Computed values

| formula | symmetry | theory | result |
|---|---|---|---|
| CoSeCl | Pmmn, no. 59 | r2SCAN+rVV10 | density 5.09 g/cc; signed distance to the hull of all other phases (positive above) 124 meV/atom; cohesive energy 3.60 eV atom⁻¹; electronic density of states at the Fermi level N(E$_F$) 0.12 per eV per atom |
| LiZrIn$_2$ | P4/mmm, no. 123 | r2SCAN | density 6.78 g/cc; signed distance to the hull of all other phases (positive above) 2 meV/atom; cohesive energy 3.42 eV atom⁻¹; electronic density of states at the Fermi level N(E$_F$) 0.51 per eV per atom |
| TlSnF$_3$ | R3c, no. 161 | rev-vdW-DF2 | density 6.24 g/cc |
| Mg$_3$GaH | Pm$\bar{3}$m, no. 221 | r2SCAN | density 2.98 g/cc; signed distance to the hull of all other phases (positive above) 145 meV/atom; cohesive energy 2.09 eV atom⁻¹; electronic density of states at the Fermi level N(E$_F$) 0.25 per eV per atom |
| Ca$_{13}$Mg$_8$Te$_7$O$_{42}$ | R3, no. 146 | r2SCAN | density 4.64 g/cc; signed distance to the hull of all other phases (positive above) 30 meV/atom |
| HgIn$_3$ | R$\bar{3}$m, no. 166 | r2SCAN | density 8.53 g/cc; cohesive energy 1.92 eV atom⁻¹; electronic density of states at the Fermi level N(E$_F$) 0.40 per eV per atom |
| Sc$_3$IF$_8$ | I4mm, no. 107 | r2SCAN | density 3.14 g/cc; signed distance to the hull of all other phases (positive above) 60 meV/atom; cohesive energy 5.58 eV atom⁻¹ |
| AuCu3-type ScIn$_3$ | Pm$\bar{3}$m, no. 221 | r2SCAN+rVV10 | density 7.26 g/cc; signed distance to the hull of all other phases (positive above) -23 meV/atom; cohesive energy 3.45 eV atom⁻¹; electronic density of states at the Fermi level N(E$_F$) 0.51 per eV per atom |